{"compound": "Cl4 F2 Pd1 Rb2", "space_group": "C2/m, no. 12", "system": "substitutional Cu on the Pd site, substitution level 1/4", "method": "vdW-DF", "total spin magnetic moment of the cell [μB]": 1.03, "largest local spin magnetic moment μ_spin [μB]": 0.464}
{"compound": "Mo3 S2 Te6 W1", "space_group": "Imm2, no. 44", "system": "neutral vacancy on the Te sublattice (next to 3 Mo), 24-atom simulation cell", "method": "rVV10", "remark": "doubtful: the cell isn't fully relaxed", "total spin magnetic moment of the cell [μB]": 1.007, "largest local spin magnetic moment μ_spin [μB]": 0.305}
{"compound": "Bi1 Mg2 O6 Y1", "space_group": "R3, no. 146", "system": "substitutional W on the Bi site, substitution level 1/4", "method": "r2SCAN+rVV10", "remark": "doubtful", "total spin magnetic moment of the cell [μB]": 0.482, "largest local spin magnetic moment μ_spin [μB]": 0.030}
{"compound": "Ba2Mn2As2O", "space_group": "C2/m", "system": "F substituting for O, 1 in 4", "method": "r2SCAN", "remark": "doubtful", "total spin magnetic moment of the cell [μB]": 0.001, "largest local spin magnetic moment μ_spin [μB]": 3.998}
{"compound": "O1 S2 Y2", "space_group": "P2₁/c, no. 14", "system": "substitutional P on the S site (5-fold site), substitution level 1/16", "method": "optPBE-vdW", "total spin magnetic moment of the cell [μB]": 0.998, "largest local spin magnetic moment μ_spin [μB]": 0.274}
{"compound": "2H delafossite CuAlO₂", "system": "substitutional Ti on the Al site, substitution level 1/18", "method": "LDA", "remark": "doubtful", "total spin magnetic moment of the cell [μB]": 0.000, "largest local spin magnetic moment μ_spin [μB]": 0.000}
{"compound": "α-GeTe", "system": "substitutional vanadium on the Ge site, substitution level 1/16", "method": "TASK", "total spin magnetic moment of the cell [μB]": 3, "largest local spin magnetic moment μ_spin [μB]": 2.697}
{"compound": "Cu3 N1", "space_group": "Pm3̄m, no. 221", "system": "substitutional Mn on the Cu site, substitution level 1/24", "method": "PBEsol+SOC", "remark": "doubtful: the moment doesn't fit the electron count, so bands are partly filled on this k-mesh", "total spin magnetic moment of the cell [μB]": 4.491, "largest local spin magnetic moment μ_spin [μB]": 3.641, "maximum absolute local orbital moment [μB]": 0.002}
{"compound": "Ba2 La1 O6 Ru1", "space_group": "P1̄, no. 2", "system": "substitutional Ge on the O site (site 2 of 3), substitution level 1/18", "method": "PBEsol", "remark": "not the ground state; doubtful: two programs disagree under PBEsol", "total spin magnetic moment of the cell [μB]": 7}
{"compound": "K1 La1 O6 Ti2", "space_group": "P4/mmm, no. 123", "system": "substitutional N on the O site (site 2 of 3), N doping level: 4.17%", "method": "LDA", "total spin magnetic moment of the cell [μB]": 1, "largest local spin magnetic moment μ_spin [μB]": 0.671}
{"compound": "Sr2ZnO3", "space_group": "Immm", "system": "N substituting for O (next to 1 Zn), 1 in 15", "method": "r2SCAN", "total spin magnetic moment of the cell [μB]": 1, "largest local spin magnetic moment μ_spin [μB]": 0.680}
{"compound": "Cl6 Cu2 Sn1", "system": "neutral vacancy on the Cu sublattice in a sheet, 36-atom simulation cell", "method": "PBEsol", "total spin magnetic moment of the cell [μB]": 1, "largest local spin magnetic moment μ_spin [μB]": 0.183}
{"compound": "spinel Mg₂VO₄", "system": "substitutional Nb on the vanadium site, substitution level 1/4", "method": "HISS", "total spin magnetic moment of the cell [μB]": 4, "largest local spin magnetic moment μ_spin [μB]": 1.560}
{"compound": "Al4 As1 Ga4 P7", "space_group": "R3m, no. 160", "system": "neutral vacancy on the Ga sublattice (site 3 of 4), 48-atom simulation cell", "method": "r2SCAN", "remark": "doubtful", "total spin magnetic moment of the cell [μB]": 1}
{"compound": "chalcopyrite CdSiAs₂", "system": "substitutional Rh on the Si site, substitution level 1/8", "method": "PBEsol", "remark": "doubtful", "total spin magnetic moment of the cell [μB]": 0.403, "largest local spin magnetic moment μ_spin [μB]": 0.131}
{"compound": "Mg1 S1 Se1 Zn1", "space_group": "Cm, no. 8", "system": "substitutional Cu on the Zn site (next to 1 S and 3 Se), substitution level 1/8", "method": "LDA", "remark": "doubtful: the moment doesn't fit the electron count, so bands are partly filled on this k-mesh", "total spin magnetic moment of the cell [μB]": 0.522, "largest local spin magnetic moment μ_spin [μB]": 0.162}